{"compound": "BHCl₂(ads) → BCl₂(ads) + H(ads) on the Mo(321) surface", "method": "optB88-vdW//rev-vdW-DF2", "remark": "the same calculation in rev-vdW-DF2 missed its lab check; a reactant or product has no intact minimum", "activation barrier from the adsorbed reactant [eV]": 0.58, "energy of the transition state relative to the gas-phase reactant [eV]": -1.83}